When the (11-20) B2NP surface [R3m] (slab thickness = 5.8 Å) is calculated with vdW-DF2, the E_vac − E_VBM is 5.68 eV.
We ran LDA on the (0001) surface of Pt2Si3 [P63/mmc] (12.1 Å film) (remark: doubtful: it includes the strain energy of another functional's geometry) and found that its specific surface energy is 1.37 J/m^2.
We ran LDA on the (111) surface of IrSi2 [Fm-3m] (9.8 Å film) (remark: doubtful: it includes the strain energy of another functional's geometry) and found that its specific surface energy is 1.33 J/m^2.
When TiNbP2 [Imm2] is calculated with MACE-MPA-0 (machine-learned potential) (remark: without LO-TO splitting), the highest optical phonon frequency at Γ is 302 cm-1.
When the (001) pseudobrookite MgTi2O5 surface (slab thickness = 15.0 Å) is calculated with PBEsol, the E_vac − E_VBM is 6.11 eV.
We ran PBEsol on a film with its surfaces parallel to the (100) planes of Al3P2As (film thickness ~8 Å, {110}-oriented with respect to the parent cubic axes) and found that its E_vac − E_VBM is 5.65 eV.
When a sheet of AlNbTe4 is calculated with PBE, the computed E_gap is 0.00 eV.
We ran LDA on an antimony-on-sulfur substitution (Sb_{S}) in a sheet of MoS2 (doped with 4.17% antimony) (remark: doubtful: the moment doesn't fit the electron count, so bands are partly filled on this k-mesh) and found that its M_tot per cell is 0.880 Bohr magnetons and its largest local spin magnetic moment μ_spin is 0.093 Bohr magnetons.